optB86b-vdW gives the (11-20) surface of CuAl3 in R-3m (5.6 Å film) an electron work function of 4.36 eV.

MACE-MPA-0 (machine-learned potential) gives an iron-for-cobalt substitution (next to 4 Al and 4 Co) in AlCo3 in Fm-3m (on 1 of 24 sublattice sites) a substitution energy E_sub of 0.14 eV.

MACE-MPA-0 (machine-learned potential) gives Sc5SiTe5 in C2/m a heat of formation of -1.15 eV/atom.

r2SCAN meta-GGA predicts that a (110) film of TiCoNiCu (about 8 Å thick, with Ag for the outermost Cu) (remark: doubtful: the cells may be in different spin or electronic states, so their differences needn't come from the stated change) has an electron work function of 4.62 eV.